Simulation summary

compound	symmetry	case	theory	remark	mean density of states in a window of roughly ±0.4 eV centred on E$_F$ [states/eV per atom]
Cu2GeTe3	Cm	Pb substituting for Ge, 1 in 5	HSE06	-	0.132
ε-Ti$_2$N	P4$_2$/mnm, no. 136	cerium on the titanium site (CeTi), 25% Ce substitution	HSE06	-	0.559
TiMo3Se8	P-6m2	-	GFN1-xTB (tight binding)	doubtful: it relaxed to a cell whose proportions differ from the given one's by over 8%	0.328
HfNi$_6$Ga$_6$	C2/m, no. 12	germanium on the gallium site (GeGa) (site 3 of 3), substituted fraction x = 1/12	optPBE-vdW	-	0.615
B2 PdAl	-	platinum on the aluminum site (PtAl), 6.25% Pt substitution	SOGGA	-	0.303
MgPt$_3$	I4/mmm, no. 139	neutral antisite platinum on the magnesium sublattice (PtMg), 32-atom simulation cell	MS0	-	0.751
Sc$_4$Ir$_2$Au	R$\bar{3}$m, no. 166	hafnium on the scandium site (HfSc) (11-fold site), substituted fraction x = 1/16	LDA	-	0.603
Sc$_2$SbSe	Pnma, no. 62	tin on the antimony site (SnSb), substituted fraction x = 1/8	HISS	-	0.349